Within RPBE on r2SCAN geometries, Hf on Nb's site in Nb4N3 [I4/mmm] (the lowest of the inequivalent sites, rich limits set by the pure elements or spontaneous vacancies, ignoring other compounds) (remark: not checked against measurements) is found to have a Hf impurity formation energy in the Nb-rich limit, referenced to bulk Hf of -1.07 eV and a Hf impurity formation energy in the N-rich limit, referenced to bulk Hf of -2.44 eV.
Within LAK on r2SCAN geometries, an In atom (bonded to 5 O; to 6 O without the defect; 2.58 Å from the defect) at interstitial H (charge +1; as a hydroxyl; nearest metals Ga at 2.2 Å, In at 2.6 Å, In at 2.6 Å, In at 2.7 Å and In at 2.7 Å) in indium gallium oxide (amorphous, 3 In per 1 Ga) (remark: such values missed their lab check, which had only other elements; a learned potential made the glass) is found to have a ¹¹⁵In C_Q of 277 MHz.
Within PBE0-D3(BJ)//ωB97X-D3(BJ), the gas-phase dissociative ionization e⁻ + MoCl5(OSiMe3) → MoCl5 + OSiMe3⁺ (rearranged) + 2 e⁻ (remark: not checked against measurements) is found to have a 0 K thermochemical limit for the reaction of 8.53 eV.
Within LAK on r2SCAN geometries, an O atom (bonded to 1 In and 3 Zn; 3.10 Å from the defect) at an O vacancy (charge +2; the missing O was bonded to 2 In and 2 Zn; nearest metals In at 2.2 Å, Zn at 2.2 Å, In at 2.4 Å, Zn at 2.5 Å and Zn at 3.2 Å) in indium zinc oxide (amorphous, 1 In per 5 Zn) (remark: such values missed their lab check; a learned potential made the glass; the structure isn't a minimum in HSE06) is found to have a ¹⁷O C_Q of -2.93 MHz.
An O atom (bonded to 2 In and 2 Zn at 1.98 to 2.27 Å) in indium zinc oxide (amorphous, 1 In per 1 Zn) (defect-free, quenched sample 5) was studied in r2SCAN with semicore states (remark: such values missed their lab check; a learned potential made the glass), where its ¹⁷O C_Q equals -2.01 MHz.
the aqueous protolytic equilibrium [Sc(H<sub>3</sub>SiO<sub>4</sub>)(H<sub>2</sub>O)<sub>5</sub>]²⁺ ⇄ [Sc(H<sub>3</sub>SiO<sub>4</sub>)(OH)(H<sub>2</sub>O)<sub>4</sub>]⁺ + H⁺ (ligand, in any protonation state: silicate) was studied in ωB97M-V/SMD//B3LYP-D4 with 12 explicit outer waters (remark: this method missed its lab check; the method's mean absolute error on like measurements is 1.6 log units), where its pKa (25 °C) equals 2.2 and its standard reaction free energy ΔG° at 25 °C equals 12.6 kJ/mol.
Within r2SCAN+rVV10 on rev-vdW-DF2 geometries, an ordered monolayer of the sulfonic acid C6H6O3S (R-SO3H → RSO3* + ½ H2, R = phenyl) on unmodified iridium (111) (5.24 molecules per nm², 2 per cell) (remark: not checked against measurements; a thicker slab probably binds a little more strongly) is found to have a ΔE<sub>rxn</sub> per molecule (vs uncoated surface + gas, negative if favourable) of -1.58 eV.
Within RPBE//rev-vdW-DF2, the reaction Rh(acac)(CO)2* → Rh(CH3C(O)CHC(CH2)O)(CO)2* + H* on Rh(100) (acac: acetylacetonate) (remark: this method puts whole depositions too far uphill) is found to have an energy of reaction with all species adsorbed separately of 0.04 eV.
A Ga atom (bonded to 4 O at 1.80 to 1.87 Å) in non-crystalline In–Ga–Zn oxide with [In]:[Ga]:[Zn] = 1:4:1 (defect-free, quenched sample 7) was studied in r2SCAN with semicore states (remark: such values missed their lab check; a learned potential made the glass), where its ⁷¹Ga quadrupole coupling constant (C_Q) equals -19.7 MHz.
the addition reaction RuO<sub>4</sub> + HF → RuO<sub>3</sub>(OH)F in the gas phase was studied in transition-state theory with Eckart tunneling on ωB97M-V//ωB97X-D3(BJ) (remark: not checked against measurements; may be far slower at low pressure), where its log₁₀ reaction probability per collision (100 °C, high-pressure limit) equals -18.0, its log₁₀ reaction probability per collision (200 °C, high-pressure limit) equals -14.9, its log₁₀ reaction probability per collision (300 °C, high-pressure limit) equals -12.9 and its log₁₀ reaction probability per collision (400 °C, high-pressure limit) equals -11.5.
An O atom (bonded to 3 In and 1 Zn; 3.77 Å from the defect) at interstitial H (charge +1; as a hydroxyl; nearest metals Ga at 2.5 Å, Zn at 2.6 Å, Ga at 2.7 Å, In at 2.7 Å and In at 2.8 Å) in non-crystalline In–Ga–Zn oxide with [In]:[Ga]:[Zn] = 1:1:2 was studied in DFT-r2SCAN (remark: such values missed their lab check; a learned potential made the glass; includes a lasting rearrangement of the glass), where its ¹⁷O C_Q equals -2.26 MHz and its η<sub>Q</sub> equals 0.58.
The reaction Ca* + 2 F* + CH3OH(g) → Ca vacancy + CaF(OCH3)(g) + HF(g) at a top Ca atom (originally bonded to 7 F) on CaF2(111) (1.52 nm² cell) was studied in r2SCAN+rVV10 (remark: this method missed its lab check on which materials etch), where its overall reaction energy per removed atom equals 7.22 eV.
Within DFT-HSE06, a vanadium dopant on a germanium site in rutile GeO<sub>2</sub> [P4<sub>2</sub>/mnm, #136] (charge -1, spin 1, about D2h symmetry, nucleus: V with 6 O at 1.97 Å, part of the defect and with the most spin) (remark: transition-metal guests' couplings missed their lab check; the orbital term is left out, and may be large) is found to have an isotropic ⁵¹V hyperfine coupling constant of -123 MHz and a ⁵¹V anisotropic hyperfine coupling constant b (A<sub>∥</sub> = A<sub>iso</sub> + 2b) of 35.4 MHz.
Within PBEsol ΔSCF on r2SCAN+rVV10 geometries, a Xe atom (no bond to the surface) of reacted XeF2 (split into Xe (with no bond to the surface), F (on Ge) and F (on Si)) on Si<sub>0.5</sub>Ge<sub>0.5</sub>(100) passivated with OH on the Si end and H on the Ge end of every dimer, switching sides from one dimer to the next in the row (coverage 0.82 per nm²) (remark: its lab check passed, but had no case like this; one random arrangement of the alloy; other products may be lower) is found to have a binding energy E<sub>b</sub> of the xenon 3d5/2 level with respect to the vacuum level of the surface without adsorbates (calibrated to one measured line) of 675.32 eV.
Si diffusing along the (10-12)[1-210] STGB of hcp Ru was studied in DFT-r2SCAN (remark: this method missed its lab check), where its activation energy for diffusion along [1-210] (including any defect formation energy) equals 3.42 eV and its activation energy for diffusion along [10-1-1] (including any defect formation energy) equals 4.00 eV.
the gas-phase ligand exchange WH2Cp2 + Al(N(CH3)2)3 → WH(N(CH3)2)Cp2 + AlH(N(CH3)2)2 was studied in PW6B95-D3(BJ)//ωB97X-D3(BJ) (remark: not checked against measurements; the saddle lies below the separated products), where its activation enthalpy at 298 K relative to the separated reactants on the singlet surface equals 89.9 kJ/mol.